Calculated properties

α-cristobalite SiO₂(101) slab carrying 4.9 OCH₃ per nm² of surface, C atom (in C3H9Si; bonded to 3 H and Si; one of 3 alike) of reacted SiMe3(NMe2) (split into C3H9Si (on O) and C3H9N (with CH3 from the slab, with no bond to the surface)), adsorbed at a surface density of 0.61 × 10¹⁴ per cm² | r2SCAN ΔSCF on r2SCAN+rVV10 geometries (remark: its lab check passed, but had no case like this; other products may be lower) | C 1s binding energy (referenced to the vacuum level of the adsorbate-free surface, calibrated to one measured line) 288.68 eV
NbN(100) + 1.3 H/nm² (adsorbed on the bare surface), reaction H(g) → H(surface), 0.78 nm² surface cell | RPBE//r2SCAN+rVV10 (remark: not checked against measurements) | integral reaction energy at this coverage, averaged from zero coverage -2.15 eV
the gas-phase dissociative electron attachment e⁻ + Mg(NHMe)(NEtMe) → Mg(NEtMe)⁻ + NHMe | CCSD(T)//ωB97X-D3(BJ) (remark: not checked against measurements) | Eth (thermochemical, 0 K) 2.09 eV
GaAs, interstitial C atom, total magnetic moment 2 μB for q = 0 and 1 μB for q = -1 | r2SCAN + one-dimensional multiphonon theory with HSE06 coupling (remark: the spin is unsure; one vibration describes it poorly; such values missed their lab check badly, and real capture can be far faster) | direct non-radiative multiphonon capture cross-section for electrons at 300 K, defect initially in charge state 0 7.7e-18 cm²